Computed values

formula, space group, system, expt., theory, remark, result
RbK₄AgSb₂, #166, -, -, DFT-HSE06, -, formation energy -0.5 eV per atom
Rb₄AuI₃, #65, -, -, MACE-MPA-0 (machine-learned potential), -, lowest optical phonon at the zone centre (negative if imaginary) 19.21 cm⁻¹
Ba2CN2Br2, C2/m, -, -, DFT-HSE06, -, calculated smallest direct gap 5.170 eV
W₃Cu, #71, -, -, DFT-HSE06, doubtful: it includes the strain energy of another functional's geometry, formation energy 0.4 eV per atom
SnO₂, #154, -, SnO2 (phase not stated): band gap = 3.5 eV (before swift heavy ion irradiation), M06-HF, -, calculated band gap 10.5 eV
Li₆YLuAs₄, #12, -, -, HISS, -, calculated smallest direct gap 0.923 eV
PdNiAgIn2, P3m1, at 4 GPa, -, PBEsol+DMFT, -, largest lasting moment of a d shell in the paramagnet 0.058 μB; largest instantaneous moment of a d shell 0.934 μB; mass enhancement of the quasiparticles 1.122
Zr₂Pt₂GaSb, #122, -, -, DFT-r2SCAN, doubtful, mean electronic relative permittivity 16.10; long-wavelength refractive index (mean over directions) 4.013
Sc3PtIn2, P4/mmm, -, -, HISS, -, volume 21 Å³ per atom
InGaSb₂O₈, #2, -, -, GAM, doubtful, mean electronic relative permittivity 4.304; long-wavelength refractive index (mean over directions) 2.075
BaRu2Sb2, I4/mmm, -, -, HISS, -, lowest optical phonon at the zone centre (negative if imaginary) 91.68 cm⁻¹
Y₂GaCu₃O₆, #12, -, -, SCAN+rVV10, -, volume 14 Å³ per atom